{"compound": "NiTa2S6", "system": "neutral Ta vacancy in a sheet, calculated in a cell of 27 atoms", "method": "HSE06 hybrid DFT", "mean density of states in a window of roughly ±0.4 eV centred on EF [states/eV per atom]": 0.128}
{"compound": "Cu2GeSSe2", "space_group": "Cm", "method": "rMS-RPBEl", "mean density of states in a window of roughly ±0.4 eV centred on EF [states/eV per atom]": 0.221}
{"compound": "IrRh2Co3Ni2", "space_group": "C2/m", "method": "DFT (PBEsol)", "mean density of states in a window of roughly ±0.4 eV centred on EF [states/eV per atom]": 1.405, "spin polarization near the Fermi level [%]": -22.97, "largest on-site spin moment [Bohr magnetons]": 1.468, "E_mix (ref. IrRh2Ni5 and IrRh2Co5, both I4/mmm) [meV per atom]": -5.849}
{"compound": "PdNi5Te3Se5", "space_group": "Cm", "method": "r2SCAN meta-GGA", "mean density of states in a window of roughly ±0.4 eV centred on EF [states/eV per atom]": 0.581, "E_mix (ref. PdNi5Se8 and PdNi5Te8, both F-43m) [meV per atom]": 13.22}
{"compound": "Sc2Fe3Ir", "space_group": "R-3m", "system": "neutral Fe vacancy, calculated in a cell of 24 atoms", "method": "DFT (PBEsol)", "mean density of states in a window of roughly ±0.4 eV centred on EF [states/eV per atom]": 0.951, "spin polarization near the Fermi level [%]": -14.10, "total magnetization of the cell [Bohr magnetons]": 16.29, "largest on-site spin moment [Bohr magnetons]": 1.840}
{"compound": "ordered W0.375Mo0.625", "space_group": "Pmm2", "system": "Cr incorporated on the Mo sublattice (site 4 of 5), Cr doping level: 10%", "method": "r2SCAN meta-GGA", "mean density of states in a window of roughly ±0.4 eV centred on EF [states/eV per atom]": 0.509}
{"compound": "ScV3Ru4", "space_group": "P4/mmm", "system": "Ti incorporated on the vanadium sublattice (site 2 of 3), substitution level 1/12", "method": "r2SCAN meta-GGA", "mean density of states in a window of roughly ±0.4 eV centred on EF [states/eV per atom]": 1.081}
{"compound": "VMnNi14", "space_group": "P4/mmm", "method": "v2-sregTM", "remark": "doubtful", "mean density of states in a window of roughly ±0.4 eV centred on EF [states/eV per atom]": 1.193, "spin polarization near the Fermi level [%]": -37.93, "largest on-site spin moment [Bohr magnetons]": 3.140}
{"compound": "TiCoNiZn", "space_group": "I-4m2", "method": "r2SCAN meta-GGA", "mean density of states in a window of roughly ±0.4 eV centred on EF [states/eV per atom]": 0.537}
{"compound": "HfNi2As2", "space_group": "P-3m1", "system": "Cu incorporated on the Ni sublattice, substitution level 1/12", "method": "r2SCAN meta-GGA", "mean density of states in a window of roughly ±0.4 eV centred on EF [states/eV per atom]": 0.546}
{"compound": "YZr4N4", "space_group": "I4/m", "method": "HSEsol", "mean density of states in a window of roughly ±0.4 eV centred on EF [states/eV per atom]": 0.285}
{"compound": "Cu4ZnAl3", "space_group": "Pmma", "method": "r2SCAN meta-GGA", "mean density of states in a window of roughly ±0.4 eV centred on EF [states/eV per atom]": 0.187}
{"compound": "Ca2Au3Ga4Al", "space_group": "P-4m2", "method": "BEEF-vdW", "mean density of states in a window of roughly ±0.4 eV centred on EF [states/eV per atom]": 0.411}
{"compound": "Au2CuIn2Sn", "space_group": "R3m", "system": "neutral antisite Cu on the Au sublattice (next to 1 Cu, 4 In and 3 Sn), calculated in a cell of 24 atoms", "method": "r2SCAN meta-GGA", "mean density of states in a window of roughly ±0.4 eV centred on EF [states/eV per atom]": 0.341}
{"compound": "LaRu2Ga3", "space_group": "P6/mmm", "system": "Si incorporated on the Ga sublattice, substitution level 1/18", "method": "DFT (PBEsol)", "mean density of states in a window of roughly ±0.4 eV centred on EF [states/eV per atom]": 0.789}
{"compound": "Ba2Pt5Au5", "space_group": "Pmmm", "system": "Hg incorporated on the Au sublattice (next to 2 Au and 4 Pt), Hg doping level: 20%", "method": "HSE06 hybrid DFT", "mean density of states in a window of roughly ±0.4 eV centred on EF [states/eV per atom]": 0.270}
{"compound": "Ta2W3MoN6", "space_group": "Cm", "system": "neutral Ta-on-W antisite (site 3 of 3), 36-atom cell", "method": "r2SCAN meta-GGA", "mean density of states in a window of roughly ±0.4 eV centred on EF [states/eV per atom]": 0.434}
{"compound": "La3Ga", "space_group": "P63/mmc", "system": "Al incorporated on the Ga sublattice, substitution level 1/6", "method": "HISS", "mean density of states in a window of roughly ±0.4 eV centred on EF [states/eV per atom]": 0.795}
{"compound": "La2MnPt3As4", "space_group": "P-4m2", "system": "neutral Pt vacancy (4-fold site), calculated in a cell of 30 atoms", "method": "HSE06 hybrid DFT", "remark": "not the ground state", "mean density of states in a window of roughly ±0.4 eV centred on EF [states/eV per atom]": 0.244, "spin polarization near the Fermi level [%]": 4.83, "total magnetization of the cell [Bohr magnetons]": 12.9, "largest on-site spin moment [Bohr magnetons]": 4.192}
{"compound": "ScRh6P4", "space_group": "P-6", "system": "Pt incorporated on the Rh sublattice (11-fold site), substitution level 1/18", "method": "optB88-vdW", "mean density of states in a window of roughly ±0.4 eV centred on EF [states/eV per atom]": 0.454}
{"compound": "1T-VS2", "space_group": "P-3m1", "system": "Ag substituting for V, 1 in 9", "method": "r2SCAN+D3(BJ)", "mean density of states in a window of roughly ±0.4 eV centred on EF [states/eV per atom]": 0.523, "spin polarization near the Fermi level [%]": 54.53, "total magnetization of the cell [Bohr magnetons]": 7.021, "largest on-site spin moment [Bohr magnetons]": 1.141}
{"compound": "Ba4AgZn", "space_group": "P4/mmm", "system": "Mg incorporated on the Zn sublattice, substitution level 1/4", "method": "DFT (PBEsol)", "mean density of states in a window of roughly ±0.4 eV centred on EF [states/eV per atom]": 1.039}
{"compound": "Pd25Ge9", "space_group": "P-3", "system": "Si incorporated on the Ge sublattice (8-fold site), substitution level 1/9", "method": "DFT (PBEsol)", "mean density of states in a window of roughly ±0.4 eV centred on EF [states/eV per atom]": 0.434}
{"compound": "Sr3Ag9In2", "space_group": "C2/m", "system": "Mg substituting for In, 1 in 4", "method": "OFR2", "mean density of states in a window of roughly ±0.4 eV centred on EF [states/eV per atom]": 0.421}
{"compound": "InAu5Sb2", "space_group": "P21/m", "method": "r2SCAN meta-GGA", "mean density of states in a window of roughly ±0.4 eV centred on EF [states/eV per atom]": 0.342}
{"compound": "ScInBiO2", "space_group": "I4mm", "method": "HSE06 hybrid DFT", "mean density of states in a window of roughly ±0.4 eV centred on EF [states/eV per atom]": 0.165, "E_mix (ref. Sc2BiO2 and In2BiO2, both I4/mmm) [meV per atom]": 2.274}
{"compound": "rhombohedral LaFeO3", "space_group": "R-3c", "method": "r2SCAN meta-GGA", "mean density of states in a window of roughly ±0.4 eV centred on EF [states/eV per atom]": 0.206, "spin polarization near the Fermi level [%]": -29.87, "largest on-site spin moment [Bohr magnetons]": 4.107, "measured": "LaFeO3 (Pnma): ordered moment 4.6 μB (for Fe)"}
{"compound": "TaMoSe4", "system": "neutral antisite Ta on the Mo sublattice in a sheet, calculated in a cell of 36 atoms", "method": "HSE06 hybrid DFT", "mean density of states in a window of roughly ±0.4 eV centred on EF [states/eV per atom]": 0.291}
{"compound": "Sc6BiO12", "space_group": "R-3", "method": "HSE06 hybrid DFT", "mean density of states in a window of roughly ±0.4 eV centred on EF [states/eV per atom]": 0.428}
{"compound": "Ca3Ir2Ga", "space_group": "R-3c", "system": "neutral Ir self-interstitial, calculated in a cell of 24 atoms", "method": "HSE06 hybrid DFT", "mean density of states in a window of roughly ±0.4 eV centred on EF [states/eV per atom]": 0.363}
{"compound": "Sc6Ge2PS3", "space_group": "P-1", "system": "Cl incorporated on the S sublattice (site 2 of 2), substitution level 1/9", "method": "HISS", "mean density of states in a window of roughly ±0.4 eV centred on EF [states/eV per atom]": 0.201}
{"compound": "TiNi2ZnAl4", "space_group": "I4/mmm", "system": "V substituting for Ti, 1 in 4", "method": "HSE06 hybrid DFT", "mean density of states in a window of roughly ±0.4 eV centred on EF [states/eV per atom]": 0.274}